Computed values

CH₃CH₂CH on Ru(0001) by rev-vdW-DF2 => net QTAIM charge on the adsorbate -0.38 e, work function change upon adsorption at one adsorbate per 1.02 nm² -0.49 eV, highest adsorbate normal-mode frequency (harmonic approximation) 3014 cm-1